Rb₂AgCuCl₆ (I4/mmm) by r2SCAN+U+rVV10 -> density of states at the Fermi energy 0.17 per eV per atom
Sr₂NdCu₂GaO₇ (Ima2) by r²SCAN -> electron band mass 0.99 m_0